First-principles data

Within GGA-PBEsol, tetragonal perovskite SnTiO3 is found to have a volume of 12.9 Å³/atom.
Within r2SCAN+D3(BJ), Mg3BeC2 (Pn-3m, no. 224) is found to have a volume of 11.6 Å³/atom.
Within GGA-PBEsol, Mg4SiGeO8 (P3m1) is found to have a volume of 10.8 Å³/atom.
CuAsTe3 (Cmc21, no. 36) was studied in MACE-MPA-0 (machine-learned potential), where its volume equals 28.9 Å³/atom.